Calculated properties

Ag-Co compound AgCo<sub>3</sub> [Pm-3m, #221] by GGA-PBEsol => magnetic moment 1.32 μB/atom